Computed values

| Formula | Symmetry | System | Method | Remark | Result |
|---|---|---|---|---|---|
| La1 Na1 O4 Sn1 | P4/nmm, no. 129 | - | evGW0@r2SCAN | - | calculated band gap 4.26 eV |
| Pb1 Se2 | I4/mcm, no. 140 | uniaxial [100] strain of -0.75% | GGA-PBEsol | - | lowest optical phonon at the zone centre (negative if imaginary) -48.40 cm⁻¹ |
| Ca2 I1 P1 | R3̄m, no. 166 | - | GGA-PBEsol | without LO-TO splitting | highest zone-center phonon 255 cm-1 |
| Au2 Cu3 | I4/mmm, no. 139 | at p = 3 GPa | PET-OMat-S (machine-learned potential) | - | lowest optical phonon at the zone centre (negative if imaginary) 80.63 cm⁻¹ |